Calculated properties

a Si dangling bond (backed by three O) near the interface of SiO2 on Si(001) (model 3), 3.6 Å into the amorphous SiO2 from interface 2, total charge 0, reaction: Si• + HCl → Si-Cl + H by DFT-HSE06 (remark: one path at one site in one model; not checked against measurements) => reaction energy for infinitely separated reactants and products -0.37 eV